Crystal	Functional	Remark	Static relative permittivity
amorphous Al2O3-SiO2-HfO2-ZrO2 (23.7 mol% SiO2, 14.8 mol% HfO2 and 13.3 mol% ZrO2, balance Al2O3)	r²SCAN	a learned potential made the glass	9.60
amorphous SnO2-ZnO-SiO2 (25 mol% ZnO and 24 mol% SiO2, balance SnO2)	r²SCAN	a learned potential made the glass	11.4
amorphous As21Ge21S28Se30	r²SCAN	a learned potential made the glass	8.48
amorphous SnO2-Ga2O3-ZnO (19 mol% Ga2O3 and 8.3 mol% ZnO, balance SnO2)	r²SCAN	a learned potential made the glass	13.9
amorphous In0.82Zn0.12W0.06O1.53	r²SCAN	a learned potential made the glass	17.0
amorphous Ta2O5-BaO (43.9 mol% Ta2O5, balance BaO)	r²SCAN	a learned potential made the glass	14.7
amorphous Al2O3-BaO-ZnO-SiO2 (30.5 mol% ZnO, 22 mol% Al2O3 and 17.1 mol% SiO2, balance BaO)	r²SCAN	a learned potential made the glass	9.70
amorphous Si0.77Y0.23OxNy (N/(N+O) = 0.59)	r²SCAN	a learned potential made the glass	10.2